{"compound": "Al3NPAs", "space_group": "Imm2", "system": "-3% biaxial strain in the (001) plane", "method": "DFT-PBEsol", "mean atomic volume [Å^3/atom]": 17}
{"compound": "CdCo2O3", "space_group": "P3m1", "method": "DFT-HSE06", "remark": "not the ground state", "lowest optical-branch frequency at the BZ center (negative for an imaginary mode) [1/cm]": 53.23}